Calculated properties

r²SCAN+rVV10 gives W4Ta5 (space group I4/mmm) a width of the photon-energy interval showing hyperbolic behaviour of 0.00 eV, a C* of 2, a lightness index L* of 78, a CIELAB a* of 0.00, a yellowness (b*) of 2 and a minimum ħω_p over polarizations of 5.50 eV.
r²SCAN+rVV10 gives Sc5SbTe4 (space group I4/m) a magnetic moment of 0.00 μB per atom.